optB88-vdW//r2SCAN+rVV10 run on methylated amorphous SiO2 (a model of SiOCH), with 2.8 Si-CH3 and 1.4 OH per nm², reaction HCOOH → O2CH* + H* (by O-H scission, opening one of the surface's Si-O bonds), 1.45 nm² cell (remark: r2SCAN+rVV10 missed its lab check on barriers; one patch of a glass that a learned potential made; the slab may have a lower form) finished: activation barrier (from the adsorbed state) = 1.65 eV, transition-state energy (relative to the separated reactants) = 0.80 eV
r2SCAN+rVV10 run on mono-H-terminated Si(100)-(2×1) (one H bonded to each dimer atom), etch step (*Si)2(*SiH)SiH + Br2(g) → (*Si)2(*SiH)SiBr + HBr(g) (Br2 replacing H), cell area 1.18 nm² (remark: this method missed its lab check on barriers; a lower path may exist; a spin crossing wasn't calculated; a structure isn't fully relaxed; its electronic state is in doubt; other bonds change too; the saddle covers only part of the step) finished: activation barrier (from an intermediate) = 1.56 eV, transition-state energy (relative to the separated reactants) = 0.50 eV, reverse barrier (from the adsorbed products) = 2.67 eV